Simulation summary

Within r²SCAN, Mo4Co2NiRu [#25] is found to have a density of 10.37 g/cm³, a mean distance to the nearest neighbour of 2.595 Å, a lattice constant a of 2.678 Å, a lattice constant b of 4.275 Å, a lattice constant c of 18.51 Å and a mean distance from the Ru site to its 12 nearest neighbours of 2.675 Å.
CrRhPd6 [P4/mmm] was studied in PBEsol+SOC (remark: doubtful), where its density of states within about 0.4 eV of the Fermi level equals 1.456 states/eV per atom, its largest spin moment on one atom equals 2.842 μB and its largest orbital moment on one atom, in size equals 0.051 μB.
Cu2Sn2PBi3 [#5] was studied in GGA-PBEsol, where its calculated band gap equals 0.00 eV.
ZnCuSn2O6 [#146] was studied in GGA-PBEsol, where its volume equals 11.4 Å³ per atom.
Within AM05, Hf3Nb3Pt2 [#25] (at the lattice parameters of Ta3Nb3Pt2) is found to have a density of states within about 0.2 eV of the Fermi level of 0.629 states/eV per atom.
Pr2MnIr2 [#12] was studied in GGA-PBEsol, where its density equals 12.16 g/cm³, its mean distance to the nearest neighbour equals 2.678 Å, its lattice constant a equals 7.040 Å, its lattice constant b equals 8.298 Å, its lattice constant c equals 7.014 Å and its β of the conventional cell equals 105.9 °.
ScPd2Ga4 [#166] (uniaxial strain ε = -1% along [11-20]) was studied in HSE06, where its volume equals 16.7 Å³ per atom.
Within r2SCAN+D3(BJ), V2Pt3S4Se6 [P3m1] (+1.5% biaxial strain in the (0001) plane) is found to have a net moment of 0.16 μB per atom.
YZn2Al [P63/mmc] was studied in MS-PBEl, where its volume equals 19.0 Å³ per atom.
Rb2Na2Pb4SbAs3 [Cm] was studied in r²SCAN, where its volume equals 33.2 Å³ per atom.
Within LDA, Mo2NiPt [#25] (6 GPa) is found to have a density of states within about 0.2 eV of the Fermi level of 0.794 states/eV per atom and a mean Fermi velocity of 3.413 10⁵ m/s.
Sr4CuAg3Zn2 [Cm] (+2% biaxial strain in the (001) plane, other dimensions held) was studied in HSE06, where its density of states within about 0.2 eV of the Fermi level equals 0.453 states/eV per atom, its energy relative to the unstrained cell equals 4.597 meV/atom and its mean in-plane stress, positive in tension equals 1.230 GPa.
Within SevenNet-l3i5 (machine-learned potential), Lu2Ni4InSi3 [#115] is found to have a shear modulus (Hill average) of 38.08 GPa, a Young's modulus (Hill average) of 104.5 GPa, an elastic constant C11 of 178.1 GPa, an elastic constant C12 of 107.8 GPa, an elastic constant C13 of 118.0 GPa and an elastic constant C33 of 174.2 GPa.
Ti6O [#163] was studied in r²SCAN, where its density of states within about 0.4 eV of the Fermi level equals 0.742 states/eV per atom.
TiVCr2N4 [Pmm2] (at 4.5 GPa) was studied in GGA-PBEsol (remark: doubtful), where its volume equals 8.5 Å³ per atom.
Within LDA, Li5HF4 [#166] (+3% equibiaxial strain in (0001)) is found to have a volume of 8.0 Å³ per atom.
Within HISS, Sn5C4O [#166] is found to have a calculated band gap of 0.00 eV.
Within MACE-MPA-0 (machine-learned potential), Sc6TeO4 [#12] is found to have an energy of formation of -2.24 eV per atom.
WSb2 [#140] was studied in r²SCAN, where its lattice constant a equals 6.609 Å, its lattice constant c equals 5.759 Å, its density equals 11.28 g/cm³ and its mean distance to the nearest neighbour equals 2.882 Å.
PdInSn [#160] was studied in revTPSS (remark: doubtful: it includes the strain energy of another functional's geometry), where its energy of formation equals -0.26 eV per atom.
InAlPAs [#156] was studied in BLYP, where its hole mass (harmonic mean over directions) equals 0.094 m_e.
Within LDA, BaSnCl4 [#123] is found to have a hole mass (harmonic mean over directions) of 1.162 m_e, a shear modulus (Hill average) of 13.25 GPa, a Young's modulus (Hill average) of 36.52 GPa, an elastic constant C11 of 68.20 GPa and an elastic constant C12 of 44.10 GPa.
Within GLLB-SC, B4PAsSb2 [#38] is found to have a calculated smallest direct gap of 1.059 eV.
AuAg8 [#139] (+0.5% equibiaxial strain in (001)) was studied in r²SCAN, where its lattice constant a equals 8.778 Å, its lattice constant c equals 4.060 Å, its density equals 11.25 g/cm³, its mean distance to the nearest neighbour equals 2.897 Å, its shortest distance from Ag to its first shell of neighbours equals 2.896 Å and its longest distance from Ag to its first shell of neighbours equals 2.929 Å.